PET-MAD-S 1.6 (machine-learned potential) gives Y3Cd2Ag [P4/mmm] a frequency of the lowest Γ-point optical mode (negative values denote imaginary frequencies) of 65.05 cm⁻¹.

PET-OMat-S (machine-learned potential) predicts that Mg2CdZn2Te5 [Imm2] (remark: without LO-TO splitting) has a highest optical phonon frequency at Γ of 283 cm⁻¹.

WC predicts that ClGdTe [No. 129] (remark: doubtful: the gap is so narrow that the bands may be inverted) has a hole effective mass mh* harmonically averaged over directions of 0.297 m0.

N12 gives Mo7Ti [No. 123] (-1% biaxial strain in the (001) plane) an electronic density of states near the Fermi level (within about 0.2 eV) of 0.515 states/eV per atom, a strain energy per atom of 5.339 meV per atom and an average in-plane stress (tensile positive) of -5.330 GPa.